Calculated properties

formula	symmetry	system	functional	remark	result
orthorhombic manganese chromium oxide (MnCr2O8)	Pnnm	-	r2SCAN+U	-	crystal density 3.22 g/cm³; decomposition energy ΔEd (compound minus competing phases) 26 meV per atom
monoclinic magnesium zinc telluride (Mg2ZnTe3)	Cc	(13-3) face	r2SCAN+rVV10	-	surface formation energy 0.45 J m⁻²
monoclinic bismuth tungsten oxide (Bi2WO6)	C2/m	-	HSE06	-	computed energy band gap 3.32 eV
orthorhombic Sr(N3)2	Fddd	wavelength: 589	HSE06 with independent particles, at long wavelengths	-	long-wavelength refractive index (HSE06-IPA) 1.84; static birefringence Δn (HSE06, IPA) 0.582
monoclinic Sc5SiSe5	C2/m	-	r2SCAN	-	λ⟨ω²⟩ (r2SCAN, with any SOC correction) 113 meV²; logarithmic moment ω_log of the Eliashberg spectral function at the r2SCAN level, after any spin-orbit correction 22.3 meV; defect-free depairing current density jdp 0.00 MA/cm²
monoclinic holmium copper sulfide (Ho5CuS4)	C2/m	-	r2SCAN	4f moments left out	magnetic moment per atom 0.00 Bohr magnetons per atom
orthorhombic barium neodymium aluminum oxide (BaNdAl3O7)	Cmm2	-	r2SCAN	-	crystal density 4.70 g/cm³; decomposition energy ΔEd (compound minus competing phases) 29 meV per atom
Sc2HfN3	C2/m	-	r2SCAN	-	E_f -2.17 eV atom⁻¹
cubic BaCl2	Fm-3m	-	HSE06	-	computed Eg (direct) 6.93 eV; computed electronic band gap Eg with SOC included 6.91 eV
Lu2MnSe4	Fd-3m	-	r2SCAN	-	bulk elastic modulus 60 GPa
YMgSn	I4/mmm	-	r2SCAN	-	average volume per atom 25.6 Å^3/atom
hexagonal intermetallic Pr7Pt3	P6_3mc	-	isotropic Eliashberg theory in r2SCAN	-	r2SCAN superconducting transition temperature from isotropic Eliashberg theory 1.6 K
monoclinic intermetallic Mg4Au2In5	P2/m	-	r2SCAN, for the best-conducting or the mean polarisation	-	lowest plasmon resonance energy (max-conductivity or avg. polarization) 10.95 eV
PbSb2O6-type SrSb2O6	P-31m	-	r2SCAN	-	rigidity modulus 50 GPa; elastic modulus 130 GPa
PrCrTeO6	P-31c	-	r2SCAN+U	4f moments left out	largest local moment 2.43 μB; saturation magnetic polarisation Js 0.00 T; energy of the lowest non-ferromagnetic order relative to the ferromagnetic state -5 meV per magnetic atom
Y2GeAs	R-3m	-	r2SCAN+rVV10, for the best-conducting or the mean polarisation	above a zero of ε1 at 2.06 eV that is too damped to count	lowest plasmon resonance energy (max-conductivity or avg. polarization) 15.89 eV
orthorhombic lutetium tungsten oxide (Lu2W3O12)	Pbcn	-	r2SCANh	-	computed energy band gap 6.05 eV
rhombohedral copper iron oxide (CuFeO3)	R-3	gap: HSE06, wavelength: 193, thickness: 500	an independent-particle absorption spectrum (r2SCAN+U, shifted to HSE06's gap)	-	computed absorption onset relative to the band gap 0.09 eV; real part of the complex refractive index at 193 nm 1.35; Δn at 193 nm 0.227
triclinic silver vanadium oxide (AgV2O6)	P-1	temperature: 300	Boltzmann equation in the hybrid HSE06	-	phonon ⟨Γ/ω⟩ at room temperature (HSE06, BTE) 2.82 %; relative coherence contribution to the lattice thermal conductivity at room temperature (BTE, HSE06) 8.46 %
orthorhombic barium thorium sulfide (Ba2ThS4)	Pbam	(010) face	r2SCAN+rVV10	-	surface formation energy 0.73 J m⁻²
monoclinic Cu2Ga2SeS3	C2	-	r2SCAN	-	r2SCAN electronic dielectric constant 7.87
orthorhombic zirconium nickel boride (ZrNiB4)	Cmmm	-	r2SCAN	-	rigidity modulus 161 GPa; elastic modulus 398 GPa
monoclinic vanadium carbide (V5C2)	C2/m	(15-2) face	r2SCAN	-	work function φ 4.05 eV
rhombohedral BiSbTe2S	R3m	-	r2SCAN+rVV10	-	magnetic moment per atom 0.00 Bohr magnetons per atom
orthorhombic Bi2SeS2	Pnma	-	HSE06	-	computed Eg (direct) 1.63 eV
tetragonal MgHgGe2P4	I-4	(116) face	r2SCAN	-	surface formation energy 0.77 J m⁻²
Mg2Sn2SbP3	C2	-	HSE06	-	computed energy band gap 1.54 eV
HfWO4	I41/amd	-	r2SCAN+U	-	crystal density 11.25 g/cm³; decomposition energy ΔEd (compound minus competing phases) 46 meV per atom
rhombohedral calcium bismuth oxide (CaBi3O6)	R-3	-	r2SCAN+rVV10	-	E_f -1.62 eV atom⁻¹
hexagonal intermetallic LaPd5	P6/mmm	(10-12) face	r2SCAN	-	work function φ 4.12 eV
C40 TaSi2	P6_422	-	Ziman's formula (on r2SCAN's electron-phonon coupling, with PBEsol's spin-orbit correction)	-	phonon-limited TCR at room temperature (r2SCAN, including any SOC correction) 0.397 % per K
BeSnAsP	Cc	-	HSE06	-	computed energy band gap 1.39 eV